{"compound": "NdBi2O4Br", "space_group": "P4/mmm, no. 123", "method": "r2SCAN meta-GGA", "formation energy [eV per atom]": -2.1}
{"compound": "Cs2KAgF6", "space_group": "Fm-3m", "method": "DFT (PBE)", "formation energy [eV per atom]": -2.1}
{"compound": "CsPbO(CO3)", "space_group": "P-6, no. 174", "method": "r2SCAN meta-GGA", "formation energy [eV per atom]": -1.5}
{"compound": "thorium oxide selenide", "space_group": "P4/nmm, no. 129", "method": "DFT (PBE)", "formation energy [eV per atom]": -2.9}
{"compound": "NbCoB2", "space_group": "Pnma, no. 62", "method": "r2SCAN meta-GGA", "formation energy [eV per atom]": -0.6}
{"compound": "LiTaN2", "space_group": "P-3m1, no. 164", "method": "r2SCAN meta-GGA", "formation energy [eV per atom]": -1.1}
{"compound": "Zr3Al3C5", "space_group": "R3m, no. 160", "method": "r2SCAN meta-GGA", "formation energy [eV per atom]": -0.7}
{"compound": "β-BaZn2P2", "method": "HSEsol", "formation energy [eV per atom]": -0.8}
{"compound": "RbFe4S5", "space_group": "C2/m, no. 12", "method": "r2SCAN meta-GGA", "formation energy [eV per atom]": -0.8}
{"compound": "AgGaGeSe4", "space_group": "I-4, no. 82", "method": "r2SCAN+rVV10", "formation energy [eV per atom]": -0.4}
{"compound": "TiFeBeSi", "space_group": "F-43m", "method": "r2SCAN meta-GGA", "formation energy [eV per atom]": -0.4}
{"compound": "chromium antimony triselenide", "space_group": "Pnma, no. 62", "method": "r2SCAN meta-GGA", "formation energy [eV per atom]": -0.6}
{"compound": "B2H5Cl", "space_group": "P2_1, no. 4", "method": "r2SCAN+D4", "formation energy [eV per atom]": -0.2}
{"compound": "Mn2Co5Sb", "space_group": "P4/mmm, no. 123", "method": "r2SCAN meta-GGA", "formation energy [eV per atom]": -0.1}
{"compound": "LiSrAsO4", "space_group": "I-4, no. 82", "method": "r2SCAN meta-GGA", "formation energy [eV per atom]": -2.3}
{"compound": "Cu4TiS4", "space_group": "P-43m, no. 215", "method": "r2SCAN+rVV10", "formation energy [eV per atom]": -0.7}
{"compound": "NbIr3", "space_group": "Pm-3m", "method": "DFT (PBE)", "formation energy [eV per atom]": -0.6}
{"compound": "CuBe2GaTe4", "space_group": "I-42m", "method": "r2SCAN+rVV10", "formation energy [eV per atom]": -0.4}
{"compound": "Mg5ZnAs4", "space_group": "P3m1, no. 156", "method": "r2SCAN+rVV10", "formation energy [eV per atom]": -0.7}
{"compound": "NbNBr", "space_group": "Pmmn", "method": "r2SCAN+rVV10", "formation energy [eV per atom]": -1.2}
{"compound": "MnCrTe2I", "space_group": "Pnma", "method": "r2SCAN meta-GGA", "formation energy [eV per atom]": -0.6}
{"compound": "MnPdF6", "space_group": "R-3, no. 148", "method": "r2SCAN+U", "formation energy [eV per atom]": -2.1}
{"compound": "SnGeF8", "space_group": "Amm2, no. 38", "method": "r2SCAN+rVV10", "formation energy [eV per atom]": -2.6}
{"compound": "MgTiCo4B4", "space_group": "P4/mmm, no. 123", "method": "r2SCAN meta-GGA", "formation energy [eV per atom]": -0.4}
{"compound": "K4Ta3NbO12", "space_group": "R-3m, no. 166", "method": "HSE06 hybrid DFT", "formation energy [eV per atom]": -2.7}
{"compound": "Lu3BiO6", "space_group": "R-3, no. 148", "method": "r2SCAN meta-GGA", "formation energy [eV per atom]": -3.1}
{"compound": "AgTiF6", "space_group": "C2", "method": "r2SCAN+U", "formation energy [eV per atom]": -2.7}
{"compound": "Cs2NbVBr6", "space_group": "P-3m1, no. 164", "method": "r2SCAN+U+rVV10", "formation energy [eV per atom]": -1.5}
{"compound": "Li2AgLuCl6", "space_group": "C2", "method": "r2SCAN meta-GGA", "formation energy [eV per atom]": -2.0}
{"compound": "Ba2Ni2O5", "space_group": "P3m1, no. 156", "method": "r2SCAN+U", "formation energy [eV per atom]": -1.8}
{"compound": "Li3RhO3", "space_group": "P-1", "method": "r2SCAN meta-GGA", "formation energy [eV per atom]": -1.7}
{"compound": "yttrium(III) fluoride", "space_group": "Cmcm, no. 63", "method": "DFT (PBE)", "formation energy [eV per atom]": -4.1, "lab value": "YF3 (Pnma): formation enthalpy -1718.8 kJ/mol, or -4.4535 eV/atom (298 K)"}